{"compound": "Ca5Ge6O28SiTeZr3", "space_group": "Pm, No. 6", "method": "r²SCAN", "energy above competing phases [meV/atom]": 29}
{"compound": "Zn2Sc2S5", "space_group": "Cm", "method": "r2SCAN+rVV10", "energy above competing phases [meV/atom]": 16}